DFT results

Within r2SCAN+rVV10, the reaction Hf(MeCp)2Me(OMe) → Hf(MeCp)2(OMe)* + Me* (Hf(MeCp)2Me(OMe) = methoxo(methyl)bis(methylcyclopentadienyl)hafnium) at a full inhibitor layer of 3-hexyne (bound by hexyne → C6H9* + ½ H2; 3.2 per nm²), less one molecule per cell, on clean (0001) facet of Ru (simulation cell cross-section 1.57 nm²) (remark: an unconfirmed saddle) is found to have a Bader charge of the reacting Ru atom at the transition state of 0.27 e, a Bader charge of the reacting Hf atom at the transition state of 2.24 e and a Bader charge of the reacting C atom at the transition state of -0.32 e.